Compound  Case  Method  Remark  Reaction energy of ligand uptake [eV]
bare bixbyite-type In₂O₃(111)  reaction InCl3* + NMe3(g) → InCl3(NMe3)* at a top In atom (originally bonded to 5 O), cell area 1.78 nm²  r²SCAN+rVV10  not checked against measurements; a state may be metastable; the last uptake includes an O atom's return to its site  -0.89
Cu(111) with an adatom  reaction CuCl* + PMe3(g) → CuCl(PMe3)* at the added Cu atom (originally bonded to 3 Cu), 1.37 nm² cell  RPBE//r²SCAN+rVV10  not checked against measurements  -0.96
(01-12)-oriented InF₃ surface  reaction In(acac)* + F* + Sn(acac)2(g) → In(acac)2* + SnF(acac)(g) at a top In atom (originally bonded to 6 F), cell area 1.17 nm²  ωB97M-V//r²SCAN+rVV10  not checked against measurements; a state may be metastable; crowded by its periodic images  -0.16
β-ZrF4(-111)  reaction Zr(PMe3)* + PMe3(g) → Zr(PMe3)2* at a top Zr atom (originally bonded to 6 F), 1.80 nm² cell  HSE06-D3(BJ)//r²SCAN+rVV10  not checked against measurements; a state may be metastable  -0.67
a-Al₂O₃ with 7.2 F/nm²  reaction Al* + F* + Hhfac(g) → Al(hfac)* + HF(g) at a top Al atom (originally bonded to 2 O and 2 F), cell area 1.11 nm²  ωB97M-V//r²SCAN+rVV10  not checked against measurements; one patch of a glass that a learned potential made; the surface is metastable, as it has a lower form  -0.66
GaF3(01-12) with one added GaF3 unit  reaction Ga* + F* + CH4(g) → Ga(CH3)* + HF(g) at the added Ga atom (originally bonded to 6 F), 2.01 nm² cell  HSE06-D3(BJ)//r²SCAN+rVV10  not checked against measurements  0.40
β-ZrF₄(100) slab  reaction ZrBr2* + F* + HBr(g) → ZrBr3* + HF(g) at a top Zr atom (originally bonded to 6 F), cell area 1.54 nm²  RPBE//r²SCAN+rVV10  not checked against measurements; a state may be metastable  0.91
(10-14)-oriented MnCl₂ surface  reaction Mn* + pyridine(g) → Mn(py)* (py = pyridine) at a top Mn atom (originally bonded to 5 Cl), cell area 1.58 nm²  ωB97M-V//r²SCAN+rVV10  not checked against measurements  -1.25
(10-10)-oriented LaCl₃ surface  reaction La(hfac)2* + Cl* + Hhfac(g) → La(hfac)3* + HCl(g) at a top La atom (originally bonded to 8 Cl), cell area 1.96 nm²  rev-vdW-DF2//r²SCAN+rVV10  not checked against measurements; a state may be metastable  0.27
(10-14)-oriented MgCl₂ surface  reaction Mg(C2H5)* + Cl* + C2H6(g) → Mg(C2H5)2* + HCl(g) at a top Mg atom (originally bonded to 5 Cl), cell area 1.56 nm²  HSE06-D3(BJ)//r²SCAN+rVV10  not checked against measurements  2.92
chlorinated m-HfO₂(-111), Cl areal density 9.2 × 10¹⁴ cm⁻²  reaction Hf(C2H5)* + Cl* + C2H6(g) → Hf(C2H5)2* + HCl(g) at a top Hf atom (originally bonded to 4 O and 3 Cl), cell area 1.31 nm²  ωB97M-V//r²SCAN+rVV10  not checked against measurements; includes the strain of a crowded layer; may include a rearrangement of the surface  2.13
glassy AlOF  reaction Al(acac)* + F* + Hacac(g) → Al(acac)2* + HF(g) at a top Al atom (originally bonded to 4 F and 2 O), after surface restructuring, in a cell of 1.39 nm²  RPBE//r²SCAN+rVV10  not checked against measurements; a state may be metastable; one site of one small amorphous model  1.75
clean (10-10)-oriented slab of wurtzite ZnO  reaction ZnCl2* + pyridine(g) → ZnCl2(py)* (py = pyridine) at a top Zn atom (originally bonded to 3 O), cell area 1.34 nm²  RPBE//r²SCAN+rVV10  not checked against measurements; a state may be metastable  -0.30
α-cristobalite SiO2(101) with 4.9 F per nm²  reaction Si* + F* + HCOOH(g) → Si(HCOO)* + HF(g) at a top Si atom (originally bonded to 3 O and 1 F), 1.63 nm² cell  rev-vdW-DF2//r²SCAN+rVV10  not checked against measurements  0.55
α-AlF₃(01-12) decorated with a single added AlF₃ unit  reaction Al* + F* + Zn(C2H5)2(g) → Al(C2H5)* + ZnF(C2H5)(g) at the added Al atom (originally bonded to 5 F), cell area 1.92 nm²  RPBE//r²SCAN+rVV10  not checked against measurements  0.56
(100)-oriented AgCl surface  reaction Ag(NH3)* + NH3(g) → Ag(NH3)2* at a top Ag atom (originally bonded to 4 Cl), cell area 1.81 nm²  r²SCAN+rVV10  not checked against measurements; a state is an ion pair, not a neutral adsorbed molecule; a state may be metastable; the whole slab distorted, so it may not be the real surface  -0.57
fluorinated m-HfO₂(-111) with 18.3 F/nm²  reaction HfCl3* + F* + HCl(g) → HfCl4* + HF(g) at a top Hf atom (originally bonded to already come out onto the surface, 6.3 Å from its site, and has 6 F), after surface restructuring, in a cell of 1.31 nm²  ωB97M-V//r²SCAN+rVV10  not checked against measurements; a state may be metastable; includes a rearrangement of the surface; the surface has many rebuilt forms, and lower ones may exist; the surface is metastable, as it has a lower form  0.51
F-terminated β-Ga₂O₃(010) (11.6 F/nm²)  reaction Ga* + PEt3(g) → Ga(PEt3)* at a top Ga atom (originally bonded to 3 F and 2 O), cell area 1.37 nm²  RPBE//r²SCAN+rVV10  not checked against measurements; the surface is metastable, as it has a lower form  -1.06
bare (110) surface of rutile TiO₂  reaction Ti(acac)* + Hacac(g) → Ti(acac)2* + H* (on O) at a top Ti atom (originally bonded to 5 O), cell area 1.15 nm²  RPBE//r²SCAN+rVV10  not checked against measurements; a state may be metastable; crowded by its periodic images; sensitive to the slab's thickness  1.18
(001)-oriented CuCl₂ surface  reaction Cu* + Cl* + Hhfac(g) → Cu(hfac)* + HCl(g) at a top Cu atom (originally bonded to 4 Cl), cell area 1.67 nm²  HSE06-D3(BJ)//r²SCAN+rVV10  not checked against measurements; a lower magnetic state may exist  1.65
(10-14)-oriented NiCl₂ surface  reaction Ni* + Cl* + CF3COOH(g) → Ni(CF3COO)* + HCl(g) at a top Ni atom (originally bonded to 5 Cl), cell area 1.44 nm²  rev-vdW-DF2//r²SCAN+rVV10  not checked against measurements  0.45
glassy HfF₄  reaction HfCl* + F* + HCl(g) → HfCl2* + HF(g) at a top Hf atom (originally bonded to 6 F), cell area 1.39 nm²  r²SCAN+rVV10  not checked against measurements; one site of one small amorphous model  0.25
β-Si₃N₄(0001) with F and NH coverages of 6.0 and 6.0 nm⁻², respectively  reaction Si* + F* + Sn(acac)2(g) → Si(acac)* + SnF(acac)(g) at a top Si atom (originally bonded to 3 N and 1 F), cell area 1.50 nm²  RPBE//r²SCAN+rVV10  not checked against measurements  0.82
(0001)-oriented LaF₃ surface  reaction La* + F* + C2H6(g) → La(C2H5)* + HF(g) at a top La atom (originally bonded to 9 F), cell area 1.33 nm²  rev-vdW-DF2//r²SCAN+rVV10  not checked against measurements  2.94
Ru(0001) with an adatom  reaction Ru(HCOO)2* + HCOOH(g) → Ru(HCOO)3* + 0.5 H2(g) at the added Ru atom (originally bonded to 3 Ru), 1.57 nm² cell  r²SCAN+rVV10  not checked against measurements; a state may be metastable; its electronic state is in doubt  -0.73
ScF₃(100) (6-fold coordinated site)  reaction Sc(CH3)2* + F* + Al(CH3)3(g) → Sc(CH3)3* + AlF(CH3)2(g) at a top Sc atom (originally bonded to 6 F), cell area 1.62 nm²  HSE06-D3(BJ)//r²SCAN+rVV10  not checked against measurements  0.92
YF3(010)  reaction YH2* + F* + H2(g) → YH3* + HF(g) at a top Y atom (originally bonded to 8 F), 1.66 nm² cell  ωB97M-V//r²SCAN+rVV10  not checked against measurements  2.36
adatom on Mo(110)  reaction Mo(acac)* + Hacac(g) → Mo(acac)2* + 0.5 H2(g) at the added Mo atom (originally bonded to 4 Mo), cell area 1.75 nm²  r²SCAN+rVV10  not checked against measurements; a state may be metastable  -4.39
SnF4(001)  reaction SnCl3* + F* + SiCl4(g) → SnCl4* + SiFCl3(g) at a top Sn atom (originally bonded to 6 F), 1.65 nm² cell  RPBE//r²SCAN+rVV10  not checked against measurements; a state may be metastable  -0.35
(110)-oriented MgF₂ surface  reaction Mg* + F* + H2(g) → MgH* + HF(g) at a top Mg atom (originally bonded to 5 F), cell area 1.58 nm²  rev-vdW-DF2//r²SCAN+rVV10  not checked against measurements; a state may be metastable  2.42
adsorbate-free MgO(100)  reaction Mg(HCOO)* + HCOOH(g) → Mg(HCOO)2* + H* (on O) at a top Mg atom (originally bonded to 5 O), cell area 1.41 nm²  RPBE//r²SCAN+rVV10  not checked against measurements; a state may be metastable  -0.14